| formula | symmetry | system | theory | remark | net magnetization [Bohr magnetons per atom] | experiment |
|---|---|---|---|---|---|---|
| MnCo$_4$Ga$_3$ | Pmmm, no. 47 | - | r²SCAN | doubtful | 0.63 | - |
| ScTiMn$_4$ | P4/mmm, no. 123 | - | SOGGA | - | 0.25 | - |
| CaNi$_5$ | P6/mmm, no. 191 | - | GGA-PBEsol | - | 0.35 | - |
| VTeS | P2/m | spins ferromagnetic | rVV10 | - | 0.22 | - |
| Rh2O3(II)-type Fe$_2$O$_3$ | Pbcn, no. 60 | under uniaxial strain of +1% in the [100] direction, other dimensions fixed | GGA-PBEsol | - | 0.40 | unstrained Fe2O3 (maghemite (γ)): saturation moment per atom = 0.5 μB |
| FeMnS$_3$ | P2$_1$/m, no. 11 | - | HSE | - | 1.03 | - |
| VPt$_3$S$_3$Se$_5$ | P3m1, no. 156 | - | r²SCAN+D3(BJ) | - | 0.10 | - |
| H$_4$MnNBr$_3$ | P6$_3$, no. 173 | lattice parameters set to H$_4$FeNBr$_3$ values | r²SCAN | - | 0.56 | - |